Intact adsorbed HfCl4 on amorphous Al<sub>2</sub>O<sub>3</sub> surface with OH at an areal density of 7.2 nm⁻² (coverage 0.90 per nm²) was studied in r2SCAN on r2SCAN+rVV10 geometries (remark: one small patch, and a learned potential made the glass; the surface is metastable, as it has a lower form; a bond of the surface opens), where its ΔVL on adsorption with respect to the adsorbate-free substrate equals 1.36 eV.